Computed values

Compound, Space group, Case, Theory, Remark, Classical capture barrier from the configuration-coordinate curves (hole capture at charge -1) [eV]
rutile SnO2, "P4_2/mnm, #136", "Ga-on-Sn substitution, total magnetic moment 1 μB for q = 0 and 0 μB for q = -1", DD-r2SCAN, "the carrier changes its orbital on the way; from an extrapolated curve; such barriers missed their lab check, and real ones can be far lower", 0.00